DFT results

* Ta-Nb-Mo compound Ta5NbMo6 in Immm, biaxial ε_∥ = -3%, (100) plane: DFT (r2SCAN) lattice constant a 4.714 Å, lattice constant b 6.248 Å, lattice constant c 13.23 Å, density 13.41 g/cm³, mean distance to the nearest neighbour 2.699 Å, shortest distance from Mo to its first shell of neighbours 2.696 Å